Simulation summary

TaNbTe₈ (P422) was studied in r2SCAN meta-GGA, where its unit-cell edge length a equals 6.617 Å, its c lattice constant equals 6.931 Å, its crystallographic density D_x equals 7.084 g/cm3 and its average nearest-neighbor distance ⟨d_NN⟩ equals 2.894 Å.

GaAlPSb (Pmc2₁) was studied in SCAN (remark: doubtful: it includes the strain energy of another functional's geometry), where its formation energy from the elements equals -0.32 eV/atom.

InBSb₂ (R3m) was studied in optB86b-vdW, where its N(E) within ~0.2 eV of E_F equals 0.230 states/eV per atom and its average Fermi velocity equals 4.636 10⁵ m/s.

Within r2SCAN meta-GGA, Mn₂AlPt (P4/mmm) (remark: not the ground state) is found to have a bulk modulus K of 148 GPa.

FeCoSi (P3m1) was studied in GGA-PBEsol, where its mean atomic volume equals 10.6 Å3/atom.

Within r2SCAN meta-GGA, SrAu₂Ga₂ (P4/nmm) is found to have a crystallographic density D_x of 9.649 g/cm3, an average nearest-neighbor distance ⟨d_NN⟩ of 2.766 Å, a unit-cell edge length a of 4.514 Å, a c lattice constant of 10.49 Å and an average distance from the Ga site to its first coordination shell of 2.617 Å.

Within GGA-PBEsol, Pb₂SnS₃ (I4/mmm) is found to have a mean atomic volume of 25.1 Å3/atom.

MgCdSe₂ (P4̄m2) was studied in AM05, where its isotropic shear modulus μ (Hill approximation) equals 15.77 GPa, its Hill Young's modulus E_H equals 42.57 GPa, its stiffness matrix element C11 equals 73.98 GPa, its stiffness matrix element C12 equals 28.16 GPa and its stiffness matrix element C13 equals 40.90 GPa.

In experiments on unstrained ZnSiP2 (I-42d), the hole mass is 0.4 m_e. Within DFT-LDA, chalcopyrite ZnSiP2 (I-42d) (-1.6% biaxial strain in the (001) plane) is found to have a direction-averaged hole mass m_h (harmonic mean) of 0.273 m₀.

Within HSE06 hybrid DFT, MgCu₅S₃Te₃ (P3m1) is found to have a computed E_g of 0.00 eV.

Ta₂Co₂Ag (P4/mbm) was studied in PET-OMat-S (machine-learned potential), where its lowest Γ-point phonon frequency excluding acoustic modes (imaginary reported as negative) equals 77.00 cm-1.

Within PET-OMAD-S (machine-learned potential), CsTl₂NbSe₄ (I4̄2m) (remark: without LO-TO splitting) is found to have a highest optical phonon frequency at Γ of 313 cm-1.

Within GGA-PBEsol, MgZrPdAg (F4̄3m) (at the lattice parameters of MgZrPdZn) is found to have a bulk modulus K of 145 GPa.

Within vdW-DF3-opt2, KHgBr₃ (Pm3̄m) is found to have a lowest Γ-point phonon frequency excluding acoustic modes (imaginary reported as negative) of -31.98 cm-1.

Zr₇C₃N₄ (R3̄m) (-1.5% uniaxial deformation along [112̄0], cell otherwise fixed) was studied in r2SCAN meta-GGA, where its N(E) within ~0.4 eV of E_F equals 0.255 states/eV per atom, its strain energy per atom equals 4.526 meV/atom and its uniaxial stress (+ tensile, − compressive) equals -7.567 GPa.

AgCu₃Sn₃ (I4mm) was studied in HSE06 hybrid DFT, where its N(E) within ~0.2 eV of E_F equals 0.332 states/eV per atom.